We ran DFT-HSE06 on CdAg2SiS2Se2 [C2] and found that its formation energy from the elements is -0.5 eV per atom.